Within r2SCAN ΔSCF on r2SCAN+rVV10 geometries, a Cl atom (no bond to the surface; accepting 3 H bonds from O) of reacted SiMe3Cl (split into C3H9Si (on O) and Cl (with no bond to the surface)) on amorphous Al2O3 surface at a coverage of 7.2 OH per nm² (coverage 0.90 × 10¹⁴ cm⁻²) (remark: its lab check passed, but had no case like this; one small patch, and a learned potential made the glass; the surface is metastable, as it has a lower form; other products may be lower) is found to have a Cl 2p3/2 binding energy (referenced to the vacuum level of the adsorbate-free surface, calibrated to one measured line) of 203.17 eV.
Within r2SCAN ΔSCF on r2SCAN+rVV10 geometries, a Cl atom (in Cl3Hf; bonded to Hf) of the adsorbed product of the step HfCl4 → HfCl3* + Cl* on bare GaN(10-10) (coverage 1.01 per nm²) (remark: its lab check passed, but had no case like this; the product may have lower forms) is found to have a Cl 2p3/2 binding energy (referenced to the vacuum level of the adsorbate-free surface, calibrated to one measured line) of 204.29 eV.